First-principles data

NiF₂ adsorbed on the Ni/Si termination of NiSi(111); rev-vdW-DF2 (remark: this method missed its lab check; some starts fell apart, so it may be short-lived); adsorbate binding energy (negative = attractive): -4.41 eV; formation energy (reference species: Ni(s), HF(g), H₂(g)): -1.85 eV
H₂O₂ on beta-Si₃N₄ (0001) having 6.0 OH/nm² plus 6.0 NH/nm², adsorbed as the whole molecule, 0.67 per square nanometre; HSE06-D3//r2SCAN+rVV10 (remark: not checked against measurements; the surface is metastable, as it has a lower form); electronic adsorption energy ΔE_ads, exothermic negative: -0.60 eV
SiMe4 adsorbed on bare Cu(111), adsorbed as the whole molecule, 1.14 per square nanometre; vdW-DF2 (remark: the same calculation in r2SCAN+rVV10 missed its lab check); electronic adsorption energy ΔE_ads, exothermic negative: -0.35 eV
MeSH adsorbed on fluorinated monoclinic HfO2(-111), with 18.3 F per nm², adsorbed as the whole molecule, 0.76 per square nanometre; HSE06-D3//r2SCAN+rVV10 (remark: not checked against measurements; the surface is metastable, as it has a lower form; a bond of the surface opens); electronic adsorption energy ΔE_ads, exothermic negative: -0.97 eV
Si₂H₆ adsorbed on dehydrated a-SiO₂ with strained, exposed Si sites and a free OH density of 1.4 nm⁻², adsorbed as the whole molecule, 0.69 per square nanometre; ωB97M-V//r2SCAN+rVV10 (remark: the same calculation in r2SCAN+rVV10 missed its lab check; one small patch, and a learned potential made the glass; the surface is metastable, as it has a lower form; at best metastable, as a reacted form is lower in r2SCAN+rVV10); electronic adsorption energy ΔE_ads, exothermic negative: -0.58 eV
Sn(NMe2)4 adsorbed on Si(100)-(2×1), with one Cl on each dimer atom, adsorbed as the whole molecule, 0.85 per square nanometre; rev-vdW-DF2//r2SCAN+rVV10 (remark: not checked against measurements; the gap nearly closes, so it's sensitive to the cell and method; at best metastable, as a reacted form is lower in r2SCAN+rVV10); electronic adsorption energy ΔE_ads, exothermic negative: -0.54 eV
Al(CH3)3 adsorbed on Al/Ni-terminated NiAl(110) precovered with 5.3 CH3 per nm², 0.94 nm² cell; rev-vdW-DF2 (remark: this method missed its lab check on clean surfaces); adsorbate binding energy (negative = attractive): -0.93 eV; change in adsorbate binding energy from the clean surface (positive = weakened, negative = strengthened): -0.02 eV
atomic N adsorbed on bare Si0.5Ge0.5(100), with buckled dimers (p(2×2)), θ = 0.82 nm⁻²; RPBE-D3//r2SCAN+rVV10 (remark: the same calculation in r2SCAN+rVV10 missed its lab check; the gap nearly closes, so it's sensitive to the cell and method; one random arrangement of the alloy; a bond of the surface opens); electronic adsorption energy ΔE_ads, exothermic negative: -4.82 eV; adsorption energy E_ads, with ½ E(N₂) as the adsorbate reference: 0.24 eV